Simulation summary

At the r2SCAN+U, with HSE06's ε∞ level, CuAs2O6 (C2/m) shows a highest phonon frequency at Γ with the non-analytical term correction of 783 cm-1 and a static birefringence of 0.377.
According to r2SCAN+U, with HSE06's ε∞, LaMo2O6 (P21) has a highest phonon frequency at Γ with the non-analytical term correction of 756 cm-1 and a largest principal refractive index of 2.41.
At the r2SCAN+U, with HSE06's ε∞ level, FeTiO3 (Cc) shows a highest phonon frequency at Γ with the non-analytical term correction of 803 cm-1.
According to r2SCAN+U, with HSE06's ε∞, CuMg2V2O8 (P21/c) has a highest phonon frequency at Γ with the non-analytical term correction of 983 cm-1 and a static birefringence of 0.307.
According to r2SCAN+U, with HSE06's ε∞, Cr5O12 (Pbcn) has a highest phonon frequency at Γ with the non-analytical term correction of 1106 cm-1 and a largest principal refractive index of 2.19.
At the r2SCAN, with HSE06's ε∞ level, SrGd2O4 (Pnma) shows a highest phonon frequency at Γ with the non-analytical term correction of 612 cm-1.
At the r2SCAN+U, with HSE06's ε∞ level, Li3V5O10 (P-1) shows a highest phonon frequency at Γ with the non-analytical term correction of 847 cm-1 and a largest principal refractive index of 2.27.
At the r2SCAN+U, with HSE06's ε∞ level, γ-Fe2SiO4 shows a highest phonon frequency at Γ with the non-analytical term correction of 959 cm-1 and a Reststrahlen band width (Re ε < 0) within 770–1250 cm⁻¹ of 106.4 cm-1.
According to r2SCAN, with HSE06's ε∞, InCrCl6 (C2) has a highest phonon frequency at Γ with the non-analytical term correction of 361 cm-1.
According to r2SCAN+rVV10, with HSE06's ε∞, CrTaO4 (I41md) has a highest phonon frequency at Γ with the non-analytical term correction of 862 cm-1.
At the r2SCAN+U, with HSE06's ε∞ level, Ba4CaCu2V4F28 (C2) shows a highest phonon frequency at Γ with the non-analytical term correction of 712 cm-1.
At the r2SCAN+U, with HSE06's ε∞ level, Pb2V3O9 (Cc) shows a highest phonon frequency at Γ with the non-analytical term correction of 969 cm-1 and a largest principal refractive index of 2.24.
According to r2SCAN+U, with HSE06's ε∞, Ti2V4O9 (P-3c1) has a highest phonon frequency at Γ with the non-analytical term correction of 726 cm-1.
At the r2SCAN+U, with HSE06's ε∞ level, Ca4FeAl5Si6O24(OH)2 (Pm) shows a highest phonon frequency at Γ with the non-analytical term correction of 3515 cm-1.
At the r2SCAN+U, with HSE06's ε∞ level, Cu2NiSiO5 (C2/m) shows a highest phonon frequency at Γ with the non-analytical term correction of 1017 cm-1 and a static birefringence of 0.242.
At the r2SCAN+U, with HSE06's ε∞ level, BaSrNiWO6 (F-43m) shows a highest phonon frequency at Γ with the non-analytical term correction of 842 cm-1.